DFT results

formula & space group & case & theory & mean atomic volume [A^3/atom] \\
\hline
GeSc2SeTe3 & R3m & - & rev-vdW-DF2 & 28.0 \\
Ga2AlP2As & Imm2 & - & GFN1-xTB (tight binding) & 22.3 \\
ordered AlP$_{0.25}$As$_{0.75}$ & Pmm2 & - & LDA & 21.7 \\
Na$_{2}$Co$_{5}$Si$_{4}$O$_{14}$ & P-1 & - & PBE+U & 12.2 \\
NiPdSi$_{2}$ & P2$_{1}$ & - & GGA-PBEsol & 12.6 \\
LiPdCu & Imma & - & LAK & 16.0 \\
KLaSnRuO$_{6}$ & F-43m & - & GGA-PBEsol & 12.6 \\
ordered Ga$_{0.5}$Al$_{0.5}$As$_{0.5}$Sb$_{0.5}$ & R3m & biaxial ε$_{∥}$ = +2%, (10-10) plane & GGA-PBE & 27.7 \\
Cu2ZnSnS3Se & P1 & P1 order with 42% unlike pairs & r²SCAN & 20.6 \\
BaPbHf$_{2}$O$_{6}$ & Pmm2 & under uniaxial strain of +2.4% in the [001] direction & MACE-MPA-0+D3(BJ) (machine-learned potential) & 14.7 \\
ordered Cd$_{0.375}$Zn$_{0.625}$O & Pm & - & GGA-PBE & 13.9 \\
MnZnS$_{2}$ & Cm & - & GGA-PBE & 20.6 \\